Calculated properties

| Formula | Case | Method | Remark | E_mix (reference: SnGeSe2 and SnGeS2 sheets of the same type) [meV per atom] |
|---|---|---|---|---|
| ordered Sn0.5Ge0.5Se0.75S0.25 | two-dimensional crystal | LDA | doubtful: it includes the strain energy of another functional's geometry | -6.799 |